Simulation summary

formula  space group  system  theory  remark  result
YbCoIn5  P4/mmm  neutral In-on-Yb antisite, 28-atom cell, from the pure elements  hybrid DFT (HSE06)  doubtful: it includes the strain energy of another functional's geometry  formation energy 2.67 eV
In3GaAl2N4P2  C2  -  SevenNet-l3i5 (machine-learned potential)  -  longitudinal wave velocity of the polycrystalline aggregate 5.602 km s⁻¹; polycrystalline shear wave velocity 2.752 km s⁻¹; elastic-constant Debye temperature T_D 363.2 K
Bi2Sb2Se3Te3  -  As substituting for Se (3-fold site) in a sheet, 1 in 6  LAK  doubtful: it includes the strain energy of another functional's geometry  substitution energy E_sub 1.14 eV
tetragonal Hf3Si2  P4/mbm, No. 127  Cu replacing Hf (6-fold site), 1 of 18 replaced  DFT (r2SCAN)  -  a 6.987 Å; c-axis lattice parameter 3.648 Å; average bond length at the dopant site (6 nearest neighbors) 2.709 Å; ΔV/V (per-atom volumes) -0.698 %
GeSiO4  P2221  neutral O vacancy (next to 2 Si), 24-atom cell, from the pure elements  hybrid DFT (HSE06)  -  formation energy 5.58 eV
tetragonal Ag3Te2  P-421m, No. 113  (001) surface, film 10.2 angstroms in thickness  DFT (r2SCAN)  -  workfunction 5.23 eV
TeSe  P212121  (001) surface, 5.6 Å film  DFT (LDA)  doubtful: it includes the strain energy of another functional's geometry  E_surf 0.22 J/m²
γ2-Mn5Al8  R3m  Na substituting for Mn (next to 3 Al and 9 Mn), 1 in 10  DFT (r2SCAN)  -  average DOS within approximately ±0.4 eV of the Fermi level 0.499 states/eV per atom; spin polarization ratio near the Fermi energy -32.21 %; largest local spin magnetic moment μ_spin 3.294 μ_B
rhombohedral AuCrTe2  R-3m, No. 166  -  PET-OMat-S (machine-learned potential)  -  minimum optical phonon frequency ω_min at the Γ point (imaginary modes negative) 53.57 1/cm
LaCuZnGa2  I-4m2  neutral Cu vacancy, 25-atom cell, from the pure elements  hybrid DFT (HSE06)  doubtful: it includes the strain energy of another functional's geometry  formation energy 1.16 eV
SnGeSi6  Pmm2  -  optB86b-vdW  -  calculated max. energy gap near E_F 0.260 eV; calculated energy gap between occupied and unoccupied states 0.260 eV
rhombohedral AlSnS2  R-3m, No. 166  neutral Al-on-Sn antisite defect, 28-atom supercell, referenced to the pure elements  DFT-PBEsol  -  formation energy 0.35 eV